DFT results

formula; symmetry; theory; result
Sr2CmTaO6; P21; r2SCAN; "largest atomic moment 6.37 μB; magnetisation 0.00 T; lead of parallel spins over the best other order -4 meV per magnetic atom"
RbNiFeF6; No. 47; r²SCAN+U; "largest atomic moment 4.06 μB; magnetisation 0.00 T; lead of parallel spins over the best other order -98 meV per magnetic atom"
Mn2Ni3Ge; P63/mmc; r²SCAN+rVV10; "largest atomic moment 3.96 μB; magnetisation 0.00 T; size of the spin polarisation at Fermi level 0.0 %; lead of parallel spins over the best other order -21 meV per magnetic atom"
FeTa4Te4; No. 72; r²SCAN+rVV10; "largest atomic moment 1.41 μB; magnetisation 0.00 T; size of the spin polarisation at Fermi level 0.0 %; lead of parallel spins over the best other order -14 meV per magnetic atom"
LiGdAl4; No. 216; r2SCAN; "largest atomic moment 7.24 μB; magnetisation 0.00 T; size of the spin polarisation at Fermi level 0.0 %; lead of parallel spins over the best other order -6 meV per magnetic atom"
Sc2Mn3Si; No. 194; r2SCAN; "largest atomic moment 3.20 μB; magnetisation 0.34 T; size of the spin polarisation at Fermi level 8 %; lead of parallel spins over the best other order -71 meV per magnetic atom"
Mn2Fe6O11; No. 3; r²SCAN+rVV10; "largest atomic moment 3.70 μB; magnetisation 0.00 T; lead of parallel spins over the best other order -252 meV per magnetic atom"
Co7O12; No. 148; r²SCAN+rVV10; "largest atomic moment 2.71 μB; magnetisation 0.50 T"